r2SCAN disordered spins predicts that cubic Cd3IrO6 [#206] (transition: Néel) has a mean-field Néel temperature from disordered spins of 407 K.